DFT results

## Ti₂ZnAl₃ [Cmmm]
GGA-PBEsol results
volume: 15 Å³ per atom